Calculated properties

formula; space group; case; functional; remark; result
h-BN; P63/mmc; vacancy of B, at the measured lattice, charge -1, spin 1, about D3h symmetry, nucleus: B with 3 N at 1.44 to 1.45 Å, 3.77 Å from the atom with the most spin, mean of 6 alike; HSE06 hybrid DFT; in a test radical the isotropic part was over 25% off the all-electron value; "isotropic ¹¹B hyperfine coupling constant 2.41 MHz; A_dip(¹¹B) (A∥ = A_iso + 2A_dip) 0.45 MHz"
gaseous CF2=CFCH=CH2; -; name: 1,1,2-trifluoro-1,3-butadiene; binary-encounter-Bethe (BEB) theory on Hartree-Fock orbitals with an ωB97M-V threshold; not checked against measurements; "70 eV total electron ionisation (EI) cross-section 9.71 Å²; 100 eV total electron ionisation (EI) cross-section 10.1 Å²; 200 eV total electron ionisation (EI) cross-section 8.78 Å²; 500 eV total electron ionisation (EI) cross-section 5.57 Å²; 1000 eV total electron ionisation (EI) cross-section 3.49 Å²"
bare Ru(0001) versus amorphous SiO2 with 4.1 OH per nm²; -; "initial uptake of bis(cyclopentadienyl)ruthenium after the inhibitor (dimethylamino)trimethylsilane (100 Pa; a full layer wherever it stays), precursor at 10 Pa"; transition-state theory on optB88-vdW//r2SCAN+rVV10 (no better than guessing on published processes); "r2SCAN+rVV10 missed its lab check on sticking probabilities; first steps on ideal surfaces, not a film's selectivity; one patch of a glass that a learned potential made; the slab has a lower form; this approach missed its lab check on selectivity; uptake on Ru(0001) may be too high; uptake on SiO2 may be too high"; "log10 of the uptake selectivity for Ru(0001) over SiO2 (ratio of rates) at 150 °C 38.8; log10 of the uptake selectivity for Ru(0001) over SiO2 (ratio of rates) at 250 °C 31.5"
beta-Si3N4; -; N(Si) defect, charge -2, spin 1/2, about C1 symmetry, nucleus: Si with 4 N at 1.73 to 1.78 Å, 2.76 Å from the atom with the most spin; r2SCAN on HSE06 geometries; -; Voronoi spin population of the atom 0.018 electrons
ThCr2Si2-type YIr2Si2; -; (111) top surface, current in that plane and perpendicular to [1-10], single crystal with fully diffuse surfaces; r2SCAN + a Boltzmann size-effect model; "not checked against measurements; its bulk resistivity comes from a calculation that missed its lab check"; "ρ_film (5 nm, 295 K) 23.3 μΩ·cm; ρ_film (10 nm, 295 K) 17.9 μΩ·cm; ρ_film (20 nm, 295 K) 15.0 μΩ·cm"
the reaction HCl* → Cl* + H* on Si-terminated tetragonal MoSi2(112) precovered with 9.7 F per nm²; -; 1.24 nm² cell; rev-vdW-DF2; "not checked against measurements; the surface itself rearranges; the layer rearranges into a higher form than its reference, and a lower one may exist; may include a further rebuilding of the surface"; reaction energy for separately adsorbed reactants and products -0.54 eV
aqueous-phase conversion of [TeOF4(OH)]⁻ to [TeO2F4]²⁻ with release of H⁺; -; -; PBE0-D3(BJ)/SMD//B3LYP-D4 with no outer waters and a literature proton hydration energy; "the same calculation in ωB97M-V/SMD missed its lab check; the method's mean absolute error on like measurements is 4.1 log units"; dissociation constant (pKa, 25 °C) 8.5
diamond cubic Si; Fd-3m; interstitial Fe, charge +1, spin 3/2, about C3v symmetry, nucleus: Si with 4 Si at 2.33 to 2.35 Å, 4.8 Å from the atom with the most spin; DD-PBE0 on HSE06 geometries; -; Voronoi spin population of the atom 0.030 electrons
gaseous Fe(CO)4(CNMe)⁻; -; doublet, in loosely held pieces, anion of: tetracarbonyl(methyl isocyanide)iron; ωB97X-D3(BJ); -; minimum Fe-C distance 1.770 Å
isolated neutral K–Ca atom pair; -; lowest electronic state found, head-on collision, by centre-of-mass energy; scalar-relativistic MP2; not checked against measurements; "distance of closest approach at 1 eV 2.892 Å; distance of closest approach at 3 eV 2.309 Å; distance of closest approach at 10 eV 1.738 Å; distance of closest approach at 30 eV 1.364 Å; distance of closest approach at 100 eV 0.985 Å; distance of closest approach at 300 eV 0.727 Å"
clean Mo(110) surface; -; N atom (bonded to 2 H and C, and to Mo of the surface) of intact adsorbed BuNH2, coverage 0.89 per nm²; PBEsol ΔSCF on r2SCAN+rVV10 geometries; its lab check passed, but had no case like this; N 1s core-level binding energy relative to E_F (calibrated against one experimental peak) 399.97 eV
Al2O3 on Ge(001); -; "O atom (bonded to 1 Ge at 1.85 Å and 2 Al at 1.89 to 1.90 Å; 1.3 Å into the amorphous Al2O3 from the interface) in a stack"; HSE06 hybrid DFT; one small model of the interface; ground-state IAO charge of O -0.83 e